DFT results

| Compound | Symmetry | Method | Formation energy [eV/atom] |
|---|---|---|---|
| Hg3Pb2Se5 | R3m | r2SCAN | -0.32 |
| tetragonal PdLiH | P4/mmm, #123 | r2SCAN+SOC | -0.40 |
| cubic ZrSrF₆ | Fm3̄m, #225 | r2SCAN | -4.13 |
| tetragonal Co₂VNbSb₂ | P4̄m2, #115 | optB86b-vdW | -0.21 |